Calculated properties

At the MACE-MPA-0 (machine-learned potential) level, Sc₂GeC (space group R3m, rhombohedral) shows a bulk modulus K of 94 GPa. At the PET-OMAD-S (machine-learned potential) level, Cu2InBSe4 (space group I-4) shows a V/N of 20.2 Å3/atom. According to HSE06, AlCuRu₂ (space group P4/mmm, tetragonal) (remark: doubtful: it includes the strain energy of another functional's geometry) has an E_f of -0.16 eV/atom. At the PBEsol level, Sb₃AlPAs₃ (space group R3m, rhombohedral) shows a mass per unit volume of 4.634 g/cm3, an avg. NN distance r_NN of 2.580 Å, a cell length a of 3.899 Å and an average nearest-neighbor distance at the 4-coordinate Sb site of 2.835 Å. At the HISS+SOC level, VTa₂N₃ (space group Amm2, orthorhombic) shows a D(E) averaged from about 0.2 eV below to about 0.2 eV above E_F of 0.029 states/eV per atom. At the SevenNet-0 (machine-learned potential) level, antiperovskite Mg₃NSb (+1.6% biaxial strain in the (001) plane) shows an E_strain of 3.070 meV atom⁻¹ and a mean biaxial stress (tension positive) of 1.803 GPa. At the rMGGAC level, YGaF6 (space group Fm-3m) (remark: doubtful) shows a hole conductivity effective mass (directional harmonic mean) of 3.973 m₀. According to r2SCAN, Al₃Ga₂As₅ (space group R3m, rhombohedral) has a mass per unit volume of 4.327 g/cm3, an avg. NN distance r_NN of 2.455 Å, a cell length a of 4.013 Å, a unit-cell parameter c of 49.12 Å and an average nearest-neighbor distance at the 4-coordinate As site of 2.457 Å. At the optB88-vdW level, SrMgZnGa2 (space group I-4m2) (at 1 GPa) shows a V/N of 21.7 Å3/atom. According to HSE06, CuWNbTi (space group Pmmm, orthorhombic) has a D(E) averaged from about 0.2 eV below to about 0.2 eV above E_F of 0.700 states/eV per atom and an average Fermi velocity of 4.327 10⁵ m/s. At the optPBE-vdW level, stannite HgCu₂GeS₄ (remark: without LO-TO splitting) shows a highest optical phonon frequency at Γ of 341 cm-1. At the r2SCAN level, InAuBaGe₂ (space group I4mm, tetragonal) shows a D(E) averaged from about 0.2 eV below to about 0.2 eV above E_F of 0.354 states/eV per atom, a direction-averaged Drude plasma frequency of 5.375 eV, an unscreened plasma energy in the basal plane of 5.930 eV, a Drude ħω_p (c-axis component) of 4.041 eV, a ⟨ρλ⟩ (orientational average) of 16.57 10⁻¹⁶ Ω m² and a product of resistivity and electron mean free path in the ab plane of 14.04 10⁻¹⁶ Ω m².